DFT results

According to r2SCAN, a complex of La incorporated on the Hf sublattice and H in an interstitial position in monoclinic HfO₂ (charge 0, C1 symmetry, atom: the defect's H, with 1 O, 1 Hf and 1 La as neighbours) has a H···A distance (A = nearest acceptor faced by O–H, here O) of 1.89 angstrom, a D···A distance (O–H···O, nearest acceptor faced by the bond) of 2.57 angstrom and an O–H···O bond angle for the closest acceptor that O–H points towards of 124 deg.